First-principles data

crystal; symmetry; theory; result
orthorhombic indium gallium antimonide In2GaSb3; No. 44; PET-OMat-S (machine-learned potential); energy of formation -0.11 eV per atom
GeMoCSn; P3m1; SevenNet-l3i5 (machine-learned potential); volume 18.7 Å³ per atom